{"formula": "Ru2MgSc3", "sg": "P4/mmm", "xc": "r²SCAN", "remark": "not checked against measurements", "percentage Sc s character of the projected density of states at the Fermi level [%]": 11, "Sc p contribution to the projected density of states at the Fermi level [%]": 7, "PDOS_Sc-d(E_F)/ΣPDOS(E_F) [%]": 47, "percentage Mg s character of the projected density of states at the Fermi level [%]": 1, "Mg p contribution to the projected density of states at the Fermi level [%]": 9, "percentage Ru s character of the projected density of states at the Fermi level [%]": 4}
{"formula": "AlAgLi2", "sg": "F-43m", "xc": "r²SCAN", "remark": "not checked against measurements", "percentage Li s character of the projected density of states at the Fermi level [%]": 7, "Li p contribution to the projected density of states at the Fermi level [%]": 6, "percentage Ag s character of the projected density of states at the Fermi level [%]": 4, "Ag p contribution to the projected density of states at the Fermi level [%]": 5, "PDOS_Ag-d(E_F)/ΣPDOS(E_F) [%]": 6, "percentage Al s character of the projected density of states at the Fermi level [%]": 5}
{"formula": "half-Heusler SnAuMg", "sg": "F-43m", "xc": "r²SCAN", "remark": "not checked against measurements", "percentage Mg s character of the projected density of states at the Fermi level [%]": 2, "Mg p contribution to the projected density of states at the Fermi level [%]": 5, "percentage Au s character of the projected density of states at the Fermi level [%]": 3, "Au p contribution to the projected density of states at the Fermi level [%]": 11, "PDOS_Au-d(E_F)/ΣPDOS(E_F) [%]": 8, "percentage Sn s character of the projected density of states at the Fermi level [%]": 4}
{"formula": "OsHfSi", "sg": "P-62m", "xc": "r²SCAN", "remark": "not checked against measurements; the lattice has imaginary phonons at 295 K in one or more functionals", "percentage Si s character of the projected density of states at the Fermi level [%]": 2, "Si p contribution to the projected density of states at the Fermi level [%]": 14, "PDOS_Si-d(E_F)/ΣPDOS(E_F) [%]": 1}
{"formula": "Co3ZrB2", "sg": "P6/mmm", "xc": "r²SCAN", "remark": "not checked against measurements; the lattice has imaginary phonons at 295 K in one or more functionals", "B p contribution to the projected density of states at the Fermi level [%]": 10}
{"formula": "Pd2Nb", "sg": "Immm", "xc": "r²SCAN", "remark": "not checked against measurements", "percentage Nb s character of the projected density of states at the Fermi level [%]": 5, "Nb p contribution to the projected density of states at the Fermi level [%]": 2, "PDOS_Nb-d(E_F)/ΣPDOS(E_F) [%]": 53, "percentage Pd s character of the projected density of states at the Fermi level [%]": 4, "Pd p contribution to the projected density of states at the Fermi level [%]": 5, "PDOS_Pd-d(E_F)/ΣPDOS(E_F) [%]": 30}
{"formula": "Rh3LaSi2", "sg": "P6/mmm", "xc": "r²SCAN", "remark": "not checked against measurements; the lattice has imaginary phonons at 295 K in one or more functionals", "PDOS_Rh-d(E_F)/ΣPDOS(E_F) [%]": 41, "percentage Si s character of the projected density of states at the Fermi level [%]": 4, "Si p contribution to the projected density of states at the Fermi level [%]": 26, "PDOS_Si-d(E_F)/ΣPDOS(E_F) [%]": 1}
{"formula": "Ni2ZnGe", "sg": "Fm-3m", "xc": "r²SCAN", "remark": "not checked against measurements", "percentage Ge s character of the projected density of states at the Fermi level [%]": 4, "Ge p contribution to the projected density of states at the Fermi level [%]": 21}
{"formula": "delta-Al3Ni2", "xc": "r²SCAN", "remark": "not checked against measurements", "percentage Al s character of the projected density of states at the Fermi level [%]": 5, "Al p contribution to the projected density of states at the Fermi level [%]": 45, "PDOS_Al-d(E_F)/ΣPDOS(E_F) [%]": 1, "percentage Ni s character of the projected density of states at the Fermi level [%]": 2, "Ni p contribution to the projected density of states at the Fermi level [%]": 6, "PDOS_Ni-d(E_F)/ΣPDOS(E_F) [%]": 40}
{"formula": "Ta", "sg": "Im-3m", "xc": "r²SCAN", "remark": "not checked against measurements", "percentage Ta s character of the projected density of states at the Fermi level [%]": 9, "Ta p contribution to the projected density of states at the Fermi level [%]": 7, "PDOS_Ta-d(E_F)/ΣPDOS(E_F) [%]": 85}
{"formula": "InIrLi2", "sg": "F-43m", "xc": "r²SCAN", "remark": "not checked against measurements", "In p contribution to the projected density of states at the Fermi level [%]": 36}
{"formula": "Ru2Si", "sg": "Pnma", "xc": "r²SCAN", "remark": "not checked against measurements", "percentage Si s character of the projected density of states at the Fermi level [%]": 1, "Si p contribution to the projected density of states at the Fermi level [%]": 5, "PDOS_Si-d(E_F)/ΣPDOS(E_F) [%]": 1, "percentage Ru s character of the projected density of states at the Fermi level [%]": 2, "Ru p contribution to the projected density of states at the Fermi level [%]": 2, "PDOS_Ru-d(E_F)/ΣPDOS(E_F) [%]": 89}
{"formula": "Heusler InAg2Li", "xc": "r²SCAN", "remark": "not checked against measurements", "In p contribution to the projected density of states at the Fermi level [%]": 59}
{"formula": "AuCu3-type Ga3Sc", "xc": "r²SCAN", "remark": "not checked against measurements", "percentage Sc s character of the projected density of states at the Fermi level [%]": 1, "PDOS_Sc-d(E_F)/ΣPDOS(E_F) [%]": 33, "percentage Ga s character of the projected density of states at the Fermi level [%]": 22, "Ga p contribution to the projected density of states at the Fermi level [%]": 41, "PDOS_Ga-d(E_F)/ΣPDOS(E_F) [%]": 2}
{"formula": "YRu2Si2", "sg": "I4/mmm", "xc": "r²SCAN", "remark": "not checked against measurements", "percentage Ru s character of the projected density of states at the Fermi level [%]": 2, "Ru p contribution to the projected density of states at the Fermi level [%]": 3, "PDOS_Ru-d(E_F)/ΣPDOS(E_F) [%]": 47}
{"formula": "SnAuCu", "sg": "I4/mmm", "xc": "r²SCAN", "remark": "not checked against measurements", "percentage Sn s character of the projected density of states at the Fermi level [%]": 8, "Sn p contribution to the projected density of states at the Fermi level [%]": 48}
{"formula": "full-Heusler Ga2IrLi", "xc": "r²SCAN", "remark": "not checked against measurements", "Ga p contribution to the projected density of states at the Fermi level [%]": 50, "PDOS_Ga-d(E_F)/ΣPDOS(E_F) [%]": 1}
{"formula": "Ni2YSi2", "sg": "I4/mmm", "xc": "r²SCAN", "remark": "not checked against measurements", "Ni p contribution to the projected density of states at the Fermi level [%]": 2, "PDOS_Ni-d(E_F)/ΣPDOS(E_F) [%]": 48}
{"formula": "HfRuP", "sg": "P-62m", "xc": "r²SCAN", "remark": "not checked against measurements; the lattice has imaginary phonons at 295 K in one or more functionals", "percentage P s character of the projected density of states at the Fermi level [%]": 1, "P p contribution to the projected density of states at the Fermi level [%]": 9, "PDOS_P-d(E_F)/ΣPDOS(E_F) [%]": 1}